Simulation summary

When tetragonal BiAu3Se4 (I-42m, tetragonal) is calculated with PBEsol, the density of electronic states g(E) within roughly 0.2 eV on either side of the Fermi level is 0.598 states/eV per atom.

When trigonal Mo5WN3 (P3m1, trigonal) is calculated with HSE06, the density of electronic states g(E) within roughly 0.2 eV on either side of the Fermi level is 0.385 states/eV per atom, the polycrystalline shear modulus in the Voigt-Reuss-Hill approximation is 107.7 GPa, the polycrystalline Young's modulus (Hill) is 293.6 GPa, the elastic stiffness constant C11 is 529.4 GPa, the elastic stiffness constant C12 is 299.1 GPa and the elastic stiffness constant C13 is 233.5 GPa.

When monoclinic AlMg2 (C2/c, monoclinic) is calculated with OFR2, the density of electronic states g(E) within roughly 0.2 eV on either side of the Fermi level is 0.439 states/eV per atom.

We ran PBEsol on tetragonal Ni2PdPtFe6 (P4mm, tetragonal) (-3% equibiaxial strain in (001)) and found that its density of electronic states g(E) within roughly 0.2 eV on either side of the Fermi level is 0.768 states/eV per atom, its degree of spin polarisation around EF is -51.93 %, its maximum spin magnetic moment on a single atom is 2.751 μ_B, its ΔE vs. the undeformed cell is 8.097 meV/atom and its direction-averaged in-plane stress σip (positive for tension) is -0.944 GPa.

When orthorhombic PbSnGe2 (Pmc21, orthorhombic) is calculated with r²SCAN, the density of electronic states g(E) within roughly 0.2 eV on either side of the Fermi level is 0.063 states/eV per atom.

We ran PBEsol on cubic SnCoAu2 (F-43m, cubic) and found that its density of electronic states g(E) within roughly 0.2 eV on either side of the Fermi level is 0.833 states/eV per atom, its Fermi-surface average of vF is 3.632 10⁵ m/s, its degree of spin polarisation around EF is -48.66 % and its maximum spin magnetic moment on a single atom is 1.279 μ_B.

When cubic CuNiMg2 (Fm-3m, cubic) is calculated with AM05, the density of electronic states g(E) within roughly 0.2 eV on either side of the Fermi level is 0.424 states/eV per atom and the Fermi-surface average of vF is 7.773 10⁵ m/s.

When orthorhombic Ba3Ge4 (Immm, orthorhombic) is calculated with PBEsol, the density of electronic states g(E) within roughly 0.2 eV on either side of the Fermi level is 0.561 states/eV per atom.